First-principles data

When rhombohedral Pb3WN4 [No. 160] is calculated with HSE06, the enthalpy of formation is 0.27 eV per atom.

When cubic K4YSb3Te8 [No. 212] is calculated with r2SCAN+rVV10, the enthalpy of formation is -0.85 eV per atom.

When Zn3Be12GeSe16 [I-43m] is calculated with r2SCANh, the enthalpy of formation is -0.83 eV per atom.

We ran r2SCAN on cubic NiGaGe [No. 216] and found that its enthalpy of formation is -0.27 eV per atom.

We ran r2SCAN+rVV10 on tetragonal Tl2Ga2SiSe6 [No. 140] and found that its enthalpy of formation is -0.64 eV per atom.

When orthorhombic chromium(III) arsenite [No. 62] is calculated with r2SCAN+U, the enthalpy of formation is -1.73 eV per atom.

We ran r2SCAN on tetragonal Hf3Os2Sn2 [No. 139] and found that its enthalpy of formation is -0.41 eV per atom.

When hexagonal Zr7Ge2C6 [No. 194] is calculated with r2SCAN, the enthalpy of formation is -0.89 eV per atom.